Computed values

formula & symmetry & system & functional & remark & result \\
\hline
Ge$_2$N$_8$Si$_3$Sn & Pm & - & optB88-vdW & doubtful & harmonic mean of the directional hole effective masses 2.681 m_0 \\
GeMgO$_2$ & Amm2 & - & LDA & - & harmonic mean of the directional hole effective masses 0.491 m_0 \\
Al$_2$In$_2$OS$_5$ & C2 & +2% uniaxial deformation along [100] & GGA-PBEsol & - & harmonic mean of the directional hole effective masses 1.057 m_0; strain energy 2.036 meV per atom; uniaxial stress σ (positive in tension) 1.802 GPa \\
Cd$_4$S$_6$Si & Cc & - & GGA-PBE & - & harmonic mean of the directional hole effective masses 1.124 m_0 \\
Ga$_4$Se$_3$Te & P3m1 & - & r²SCAN+rVV10 & - & harmonic mean of the directional hole effective masses 0.219 m_0 \\
GeSiO4 & P21 & +1.6% biaxial strain in the (001) plane & GGA-PBEsol & doubtful & harmonic mean of the directional hole effective masses 2.801 m_0 \\
Cd$_5$S$_6$Zn & R3 & - & GGA-PBEsol & - & harmonic mean of the directional hole effective masses 0.334 m_0 \\
GeO$_4$Te & Cmmm & P = 5 GPa & MS2 & - & harmonic mean of the directional hole effective masses 0.544 m_0 \\
CdMgTe$_2$ & P3m1 & - & revPBE & - & harmonic mean of the directional hole effective masses 0.333 m_0 \\
MgPbS$_2$ & R3m & - & r²SCAN+rVV10 & - & harmonic mean of the directional hole effective masses 0.707 m_0 \\
NaBaTiBiO6 & F-43m & - & revPBE & doubtful & harmonic mean of the directional hole effective masses 1.382 m_0 \\
alpha-BIBO & C2 & - & GGA-PBE & - & harmonic mean of the directional hole effective masses 1.649 m_0 \\